First-principles data

InPt2U in I4/mmm | MACE-MPA-0 (machine-learned potential) | isotropic shear modulus μ (Hill approximation) 30.22 GPa | modulus of elasticity (Hill average) 83.85 GPa | Poisson's ratio from the Hill-averaged bulk and shear moduli 0.388 | v_L (polycrystal) 3.271 km s⁻¹ | transverse wave speed c_T in a polycrystalline solid 1.402 km s⁻¹ | elastic-constant Debye temperature T_D 173.6 K
C2H12Ga2N2 in P21/c | HSE06+BSE | binding energy of the first direct exciton 1.295 eV | E_X (lowest bright state) 4.915 eV | index of refraction at 589 nm (excitons included) 1.836